Calculated properties

Pd$_9$Au$_2$Zn (P4/mmm, tetragonal), copper incorporated on the palladium sublattice (site 1 of 4), 1 in 18 by optB88-vdW (remark: doubtful: it includes the strain energy of another functional's geometry) => substitutional energy -0.13 eV
V4C2Si (Cmcm), neutral V vacancy (3-fold site), 42-atom cell, from the pure elements by HSE06 hybrid DFT (remark: doubtful: it includes the strain energy of another functional's geometry) => ΔE$_f$ 3.64 eV
Ba$_2$CaCu$_2$ZnO$_6$ (P4/mmm, tetragonal), (101) surface, 11.0 Å film by DFT (PBEsol) => electronic density of states near the Fermi level (within about 0.2 eV) 0.238 states/eV per atom
Au7Ag5 (C2/m), (010) surface, 13.0 Å film by DFT (PBEsol) => electronic density of states near the Fermi level (within about 0.2 eV) 0.265 states/eV per atom